Simulation summary

1. tetragonal NbCsNa2O4 (I-42m), (001)-plane biaxial strain: -1%: BLYP+D3(BJ) calculated band-gap energy 4.13 eV
2. scheelite ZrGeO4, (001)-plane biaxial strain: +0.75%: PET-MAD-S 1.6 (machine-learned potential) wavenumber of the lowest-lying optical phonon at the Brillouin zone centre (negative if imaginary) 165.0 cm⁻¹
3. orthorhombic ScSeF (Cmcm): DFT-r2SCAN hole effective mass (harmonic mean over directions) 0.521 m_e, VRH shear modulus G 36.45 GPa, VRH Young's modulus 93.03 GPa, maximum zone-centre phonon frequency ω_max of the modelled cell 526.1 cm⁻¹, ν (Hill average) 0.276, aggregate compressional wave velocity V_P 5.214 km s⁻¹
4. PbRuTeO6 (P312), at 2.5 GPa: LAK magnetic moment per atom 0.22 μB/atom
5. trigonal Pb2Cu2ScCa (P-3m1), (0001)-plane biaxial strain: +1%: DFT-r2SCAN a-axis lattice constant 4.548 angstrom, c-axis lattice parameter 7.464 angstrom, mass per unit volume 7.780 g/cm^3, average nearest-neighbor distance ⟨d_NN⟩ 2.819 angstrom, shortest bond length from Ca to its first coordination sphere 3.299 angstrom, largest Ca–ligand distance in the first coordination shell 3.732 angstrom
6. rhombohedral Ni3Ca2As (R-3m): DFT-PBEsol bulk modulus B 101 GPa
7. rhombohedral TiLi2Cl6 (R-3): SevenNet-l3i5+D3(BJ) (machine-learned potential) atomic volume 20.6 Å³ per atom
8. cubic Ag7Ir (Fm-3m), (001)-plane biaxial strain: +3%: optB86b-vdW atomic volume 16.8 Å³ per atom
9. monoclinic ordered W0.75Mo0.25SO (Pm), -3% strain along [100], no Poisson relaxation: HISS calculated band-gap energy 1.67 eV
10. monoclinic BiAl2SbTe4 (P2/m), in the unit cell of Al2BiAsTe4: DFT-r2SCAN D(E) averaged from about 0.2 eV below to about 0.2 eV above E_F 0.419 states/eV per atom
11. Cd2HgZnSe3S (Pmm2), -2.4% biaxial strain in the (001) plane: PET-MAD-S 1.6 (machine-learned potential) wavenumber of the lowest-lying optical phonon at the Brillouin zone centre (negative if imaginary) 16.52 cm⁻¹
12. tetragonal In4Ag2Y (P4/mmm): DFT (LDA) atomic volume 21.8 Å³ per atom
13. TiNbWCu (Pmmm): MACE-MPA-0 (machine-learned potential) ΔE_f 0.03 eV atom⁻¹
14. monoclinic In2BNP2 (Cm), -1.5% axial strain in the [001] direction: MACE-MPA-0 (machine-learned potential) wavenumber of the lowest-lying optical phonon at the Brillouin zone centre (negative if imaginary) 68.63 cm⁻¹
15. cubic CuLi2Sb (F-43m): DFT-PBEsol atomic volume 15.3 Å³ per atom
16. cubic K2RbP (Fm-3m): MACE-MPA-0 (machine-learned potential) wavenumber of the lowest-lying optical phonon at the Brillouin zone centre (negative if imaginary) 75.95 cm⁻¹
17. cubic IrMoTi2 (Fm-3m): DFT-PBEsol calculated band-gap energy 0.00 eV
18. orthorhombic ZnPd2Ta (Fmmm): DFT-HSE06 atomic volume 15.1 Å³ per atom
19. trigonal ordered Sc0.5Al0.5N (P3m1), (11-20) in-plane biaxial strain of +2%, no out-of-plane cell relaxation: HSE06+BSE binding energy of the lowest zero-momentum exciton 0.322 eV, E_X (lowest bright state) 3.956 eV, n(589 nm) with excitonic effects 2.553
20. MoW3O12 (Pm): DFT-HSE06 mass per unit volume 6.260 g/cm^3, average nearest-neighbor distance ⟨d_NN⟩ 1.776 angstrom, a-axis lattice constant 3.923 angstrom, unit-cell parameter b 7.390 angstrom, c-axis lattice parameter 7.680 angstrom, lattice angle β of the conventional cell 90.00 degrees
21. orthorhombic Ir2Hf (Cmmm): HISS D(E) averaged from about 0.2 eV below to about 0.2 eV above E_F 0.421 states/eV per atom
22. tetragonal ordered Mg0.25Hg0.75S (I-42m): DFT-PBEsol bulk modulus B 59 GPa
23. monoclinic TaZr2N3 (C2/m): DFT-HSE06 D(E) averaged from about 0.4 eV below to about 0.4 eV above E_F 0.304 states/eV per atom, maximum zone-centre phonon frequency ω_max of the modelled cell 575.0 cm⁻¹
24. tetragonal CuAg2 (I4/mmm): DFT-PBEsol D(E) averaged from about 0.2 eV below to about 0.2 eV above E_F 0.278 states/eV per atom, Fermi velocity averaged over the Fermi surface 10.58 10⁵ m/s, orientationally averaged unscreened plasma frequency 8.651 eV, ħω_p,ab 8.603 eV, ħω_p,c 8.746 eV, direction-averaged resistivity scaling figure of merit (ρ_0λ) 8.276 10⁻¹⁶ Ω m²